First-principles data

Formula; Case; Functional; Remark; +1/0 trap level above the valence band edge of 4H-SiC [eV]
C interstitial near the nitrided SiO2–4H-SiC(11-20) interface; 0.9 Å into the 4H-SiC from interface 2, bonded to 1 C + 2 Si at charge +2, bonded to 4 Si at charge -2; TASK; "one site in one model; the defect moves or rebonds away from this site; the same calculation in HSE06 missed its lab check"; 0.90